Simulation summary

| Formula | Symmetry | lab value | Theory | Result |
|---|---|---|---|---|
| monoclinic Be11C4N2 | C2/m | - | r2SCAN+rVV10 | computed lowest direct bandgap 2.12 eV |
| orthorhombic LiGaSi2N4 | Pmn21 | - | DFT-HSE06 | computed lowest direct bandgap 5.22 eV; mass per unit volume 3.98 g/cm^3 |
| hexagonal Cs6KO2Br | P-6m2 | - | DFT-r2SCAN | computed lowest direct bandgap 0.88 eV |
| orthorhombic K2PdPo2 | Immm | - | DFT-HSE06 | computed lowest direct bandgap 1.47 eV |
| delafossite AgTaN2 | R-3m | - | HSEsol | computed lowest direct bandgap 2.00 eV; mass per unit volume 10.02 g/cm^3; E_hull (compound itself excluded from the hull) 249 meV/atom |
| tetragonal SrCa2BN3 | P4/mmm | - | DFT-HSE06 | computed lowest direct bandgap 0.92 eV |
| tetragonal LiPbIF2 | P4mm | - | DFT-HSE06 | computed lowest direct bandgap 4.36 eV |
| cubic LiAg3HfS4 | P-43m | - | DFT-HSE06 | computed lowest direct bandgap 2.91 eV; mass per unit volume 4.78 g/cm^3 |
| orthorhombic MgBeF4 | Cmcm | - | DFT-PBE | computed lowest direct bandgap 7.07 eV |
| monoclinic Cs2AgF5 | C2/m | - | DFT-HSE06 | computed lowest direct bandgap 2.78 eV |
| trigonal Cs3Ag3Bi2 | P-3m1 | - | DFT-HSE06 | computed lowest direct bandgap 1.89 eV |
| cubic Cs2TlPI6 | Fm-3m | - | DFT-HSE06 | computed lowest direct bandgap 0.97 eV |
| K2FeBr4 | I-42m | - | r2SCAN+U+rVV10 | computed lowest direct bandgap 2.98 eV |
| monoclinic SrCa2SnS4 | Cm | - | DFT-HSE06 | computed lowest direct bandgap 1.08 eV |
| Tl2MnPdF6 | P4/mmm | - | r2SCAN+U | computed lowest direct bandgap 1.81 eV |
| cubic TlBa2NbO6 | Fm-3m | - | DFT-HSE06 | computed lowest direct bandgap 3.97 eV |
| orthorhombic BaLu2MgO5 | Immm | - | DFT-r2SCAN | computed lowest direct bandgap 3.33 eV |
| hexagonal LiMnScS3 | P6322 | - | r2SCAN+rVV10 | computed lowest direct bandgap 1.02 eV |
| trigonal Ba2MgI6 | P-3 | - | DFT-HSE06 | computed lowest direct bandgap 4.01 eV |
| NaCl | F-43m | NaCl (Fm-3m): band gap = 8.8 eV (single crystal, approximate, from Wannier-Mott exciton series limit) | DFT-PBE | computed lowest direct bandgap 4.85 eV |
| tetragonal Ag2ZnF4 | I4/mmm | - | DFT-HSE06 | computed lowest direct bandgap 3.49 eV |
| monoclinic Cs2K4Fe2O5 | C2/m | - | DFT-r2SCAN | computed lowest direct bandgap 2.28 eV |
| NeSrTa2O6 | Amm2 | - | DFT-HSE06 | computed lowest direct bandgap 4.53 eV; mass per unit volume 7.24 g/cm^3; E_hull (compound itself excluded from the hull) 81 meV/atom |
| orthorhombic Ba3CuNiO5 | Pmmn | - | r2SCAN+U | computed lowest direct bandgap 1.04 eV |
| tetragonal LaCdBiO | P4/nmm | - | DFT-PBE | computed lowest direct bandgap 0.52 eV |
| α-ZnP2O6 | C2/c | - | DFT-HSE06 | computed lowest direct bandgap 7.13 eV |
| orthorhombic Rb2LuYO4 | Pmma | - | DFT-HSE06 | computed lowest direct bandgap 5.27 eV |
| Hf2TiN4 | R3m | - | DFT-HSE06 | computed lowest direct bandgap 2.47 eV |
| trigonal BaCaMo2O8 | P-3m1 | - | DFT-HSE06 | computed lowest direct bandgap 6.04 eV; mass per unit volume 3.62 g/cm^3; E_hull (compound itself excluded from the hull) 29 meV/atom |
| K2Ti5O8N2 | C2/m | - | DFT-HSE06 | computed lowest direct bandgap 3.04 eV |
| rhombohedral Cs3Au3SbP | R3m | - | DFT-HSE06 | computed lowest direct bandgap 1.86 eV |
| natrochalcite-type NaCo2Mo2O10H3 | - | - | r2SCAN+U | computed lowest direct bandgap 3.22 eV |